formula & system & functional & E$_{vac}$ − E$_F$ [eV] \\
\hline
CoAl & (100)-oriented film, ≈8-Å-thick layer, indices in the ordered crystal's lattice basis & GGA-PBE & 4.34 \\